DFT results

NH$_{2}$/NH-terminated amorphous Si$_{3}$N$_{4}$ (4.3 NH$_{2}$/nm², 4.3 NH/nm²), reaction N-[C3H7Cl2Si]* + MoO2Cl2 → N-MoOCl2(O[C3H7Cl2Si])* at a full inhibitor layer of trichloro(propyl)silane (bound by Si(nPr)Cl3 + H* → SiC3H7Cl2* + HCl; 2.6 per nm²), less one molecule per cell,, 1.16 nm² cell
functional: r2SCAN+rVV10
remark: an unconfirmed saddle; one patch of a glass that a learned potential made; the slab has a lower form
Bader charge of the reacting N atom at the transition state: -1.88 e
Bader charge of the reacting Si atom at the transition state: 3.01 e
Bader charge of the reacting Mo atom at the transition state: 2.50 e
Bader charge of the reacting O atom at the transition state: -1.04 e

clean GaN(0001)-2×2 with Ga adatoms, reaction N2H4(g) → N2H3* + H* (dissociative adsorption; N2H3 goes to the Ga rest atom and H to the Ga adatom) at an adatom and the nearest rest atom (bare Ga and bare Ga), 1.05 nm² cell
functional: r2SCAN+rVV10
Bader charge of the reacting N atom at the transition state: -0.85 e
Bader charge of the reacting H atom at the transition state: -0.14 e

AlN(10$\bar{1}$0) with NH$_{2}$ on every surface Al and H on every surface N, one per atom, reaction N-H* + N-AlMe(OiPr)* → (N)2Al(OiPr)* + CH4 (later ligand exchange; following N-H* + AlMe2(OiPr) → N-AlMe(OiPr)* + CH4; the grafted Al is bonded to one N and one NH2 of the surface), 0.93 nm² cell
functional: r2SCAN+rVV10
Bader charge of the reacting N atom at the transition state: -1.79 e
Bader charge of the reacting H atom at the transition state: 0.31 e
Bader charge of the reacting Al atom at the transition state: 2.54 e
Bader charge of the reacting C atom at the transition state: -0.48 e